Calculated properties

Q: What does r²SCAN give for Rh<sub>4</sub>W (I4/mmm)?
A: The crystallographic density D<sub>x</sub> is 13.96 g cm⁻³, the average nearest-neighbour interatomic distance is 2.675 Å, the unit-cell edge length a is 2.720 Å, the lattice constant c is 19.14 Å and the mean distance between the tungsten site and the 12 closest atoms is 2.705 Å.

Q: What does GGA-PBEsol give for Ca<sub>3</sub>Cu<sub>2</sub>Mg (P4/mmm)?
A: The bulk modulus is 34 GPa.

Q: What does GGA-PBEsol give for CdGe<sub>2</sub>MgP<sub>4</sub> (I-4)?
A: The directionally averaged hole effective mass (harmonic mean) is 0.244 m_e, the Hill-averaged shear modulus G<sub>H</sub> is 33.48 GPa, the Young's modulus (Voigt–Reuss–Hill average) is 86.81 GPa, the c<sub>11</sub> is 106.3 GPa and the c<sub>12</sub> is 54.46 GPa.

Q: What does r2SCAN+D3(BJ) give for tetradymite-type Sb<sub>2</sub>SeTe<sub>2</sub> (R-3m) (at 1 gigapascals)?
A: The change in cell volume is -2.885 %.

Q: What does HSE give for Al<sub>2</sub>LaSi<sub>2</sub> (P-3m1) (biaxially strained by +3% in the (0001) plane)?
A: The average volume per atom is 22.4 Å3/atom.

Task: estimate the HSE result for CuO (F-43m) (+1.2% uniaxial strain along [110]).
Answer: lowest q = 0 optical phonon frequency ν<sub>opt</sub> (minus sign if imaginary) 223.6 1/cm

Q: What does GGA-PBEsol give for RbNaO (F-43m)?
A: The optical constant n at 193 nm is 1.086, the imaginary refractive index (193 nm) is 0.380, the static refractive index n(0) averaged over directions is 1.878 and the n<sub>e</sub> − n<sub>o</sub> is 0.000.

Task: estimate the r2SCAN50 result for CdMg<sub>3</sub>S<sub>3</sub>Te (R3m) (uniaxial ε_[11-20] = +1%, ε<sub>⊥</sub> = 0).
Answer: calculated minimum vertical band gap 4.876 eV